Simulation summary

gas-phase formation of SiH2Cl2 and SiH3SiH2Cl from SiHCl3 and Si2H6 via ligand exchange
functional: ωB97M-V//ωB97X-D3(BJ)
Eckart tunnelling factor κ at 100 °C for the highest TS: 1
Eckart tunnelling factor κ at 200 °C for the highest TS: 1
Eckart tunnelling factor κ at 300 °C for the highest TS: 1
Eckart tunnelling factor κ at 400 °C for the highest TS: 1

amorphous multicomponent oxide with In, Ga and Zn cations in a mole ratio of 3:1:2, Ga atom (neighbours O at 1.89, 1.90, 1.91 and 1.96 Å; H at 1.68 Å; nearest metal Zn at 3.04 Å; 1.68 Å from the defect) at interstitial H (charge -1; as H on metal; nearest metals Ga at 1.7 Å, In at 1.9 Å, Zn at 2.2 Å, Ga at 3.0 Å and In at 3.4 Å)
functional: r2SCAN
remark: such values missed their lab check; a learned potential made the glass; the structure isn't a minimum in HSE06; usually not the lowest form at this charge
⁷¹Ga quadrupole coupling C_Q (eQV_zz/h): 7.9 MHz
electric field gradient asymmetry parameter: 0.66